DFT results

Ca₃Cu₂Hg₂P₄ (P-3m1)
functional: r2SCAN0
remark: doubtful
calculated band gap: 1.55 eV

Cs2GeTe2 (Ibam)
functional: PBEsol
calculated smallest direct gap: 1.386 eV